Relaxed structures from a DFT study of gaseous W(CO)4(thf); name: tetracarbonyl(tetrahydrofuran)tungsten

They can include metastable forms and fragments. An ion may have rearranged or come apart. Learned potentials proposed many of the starting structures.

The neutral form of W(CO)4(thf) (8 C, 8 H, 5 O and 1 W atoms, singlet), relaxed in ωB97X-D3(BJ):
22
pbc="F F F"
W 0.062 -1.074 -1.432
C -1.484 -2.259 -0.825
O -2.337 -2.992 -0.589
C -0.733 -1.15 -3.209
O -1.234 -1.148 -4.253
C 0.978 -2.723 -1.917
O 1.548 -3.702 -2.157
C 1.62 -0.092 -2.309
O 2.49 0.378 -2.896
C -0.839 1.421 2.198
C 0.645 1.753 2.015
C 0.889 1.363 0.565
O -0.02 0.247 0.321
C -0.983 0.128 1.411
H -1.13 1.297 3.251
H -1.469 2.211 1.759
H 0.881 2.81 2.202
H 1.264 1.138 2.688
H 1.908 1.014 0.353
H 0.625 2.166 -0.14
H -0.708 -0.76 2.001
H -1.973 -0.026 0.963

The cation of W(CO)4(thf) (8 C, 8 H, 5 O and 1 W atoms, charge +1, doublet), relaxed in ωB97X-D3(BJ):
22
pbc="F F F"
W 1.768 -0.221 -0.07
C 3.052 -1.392 -1.093
O 3.737 -2.075 -1.694
C 1.696 -1.639 1.435
O 1.724 -2.422 2.258
C 1.919 1.189 -1.576
O 2.069 1.953 -2.403
C 3.391 0.583 0.816
O 4.276 1.07 1.34
C -2.477 1.045 -0.121
C -2.64 -0.409 0.329
C -1.261 -0.75 0.86
O -0.331 0.042 0.018
C -1.1 1.047 -0.756
H -3.25 1.364 -0.834
H -2.506 1.729 0.742
H -2.897 -1.057 -0.523
H -3.411 -0.537 1.1
H -0.98 -1.805 0.75
H -1.107 -0.421 1.898
H -0.564 2.001 -0.675
H -1.108 0.704 -1.801

The anion of W(CO)4(thf) (8 C, 8 H, 5 O and 1 W atoms, charge -1, doublet), relaxed in ωB97X-D3(BJ):
22
pbc="F F F"
W 0.463 -1.544 -1.131
C -0.964 -2.707 -0.281
O -1.783 -3.408 0.179
C -0.669 -0.584 -2.365
O -1.356 -0.02 -3.139
C 0.69 -2.885 -2.523
O 0.815 -3.682 -3.372
C 2.232 -0.72 -1.676
O 3.258 -0.271 -2.024
C -0.908 1.375 2.104
C 0.342 2.126 1.585
C 0.794 1.295 0.378
O 0.277 -0.017 0.628
C -1.042 0.183 1.148
H -0.757 1.032 3.139
H -1.814 2 2.089
H 0.123 3.165 1.294
H 1.129 2.155 2.354
H 1.881 1.204 0.259
H 0.364 1.664 -0.571
H -1.354 -0.757 1.621
H -1.721 0.396 0.303

The neutral form of W(CO)3(thf) (7 C, 8 H, 4 O and 1 W atoms, singlet), relaxed in ωB97X-D3(BJ):
20
pbc="F F F"
W -1.172 -1.39 0.314
C -2.564 -2.739 0.115
O -3.392 -3.543 0.004
C -0.481 -2.072 -1.324
O -0.032 -2.458 -2.329
C -2.28 -0.291 -0.776
O -2.927 0.414 -1.445
C 1.634 0.833 -0.482
C 0.551 1.845 -0.03
C 0.065 1.301 1.315
O 0.382 -0.117 1.268
C 1.703 -0.177 0.662
H 2.612 1.304 -0.653
H 1.329 0.329 -1.41
H -0.278 1.875 -0.751
H 0.945 2.866 0.081
H -1.016 1.395 1.483
H 0.61 1.732 2.171
H 1.879 -1.214 0.35
H 2.434 0.108 1.438

The cation of W(CO)3(thf) (7 C, 8 H, 4 O and 1 W atoms, charge +1, doublet), relaxed in ωB97X-D3(BJ):
20
pbc="F F F"
W -1.559 -1.078 -0.285
C -2.417 -2.452 0.881
O -2.854 -3.246 1.574
C -0.628 -2.591 -1.038
O -0.061 -3.484 -1.484
C -2.959 -1.513 -1.653
O -3.719 -1.741 -2.47
C 2.098 1.398 0.032
C 1.165 2.023 1.074
C -0.207 1.619 0.569
O 0.012 0.272 -0.01
C 1.466 0.045 -0.238
H 3.13 1.292 0.395
H 2.121 2.006 -0.886
H 1.264 3.115 1.14
H 1.347 1.6 2.075
H -0.569 2.268 -0.243
H -0.975 1.521 1.352
H 1.573 -0.324 -1.265
H 1.772 -0.73 0.479

The anion of W(CO)3(thf) (7 C, 8 H, 4 O and 1 W atoms, charge -1, doublet), relaxed in ωB97X-D3(BJ):
20
pbc="F F F"
W -1.298 -1.396 0.449
C -2.846 -2.492 0.041
O -3.768 -3.156 -0.247
C -0.274 -2.476 -0.753
O 0.353 -3.151 -1.495
C -1.699 -0.401 -1.123
O -1.942 0.244 -2.086
C 1.343 0.985 -0.615
C 0.369 1.929 0.129
C 0.126 1.228 1.474
O 0.485 -0.147 1.258
C 1.649 -0.101 0.417
H 2.261 1.494 -0.948
H 0.851 0.541 -1.491
H -0.57 2.031 -0.433
H 0.789 2.936 0.282
H -0.918 1.237 1.82
H 0.778 1.63 2.273
H 1.795 -1.102 -0.004
H 2.515 0.17 1.052
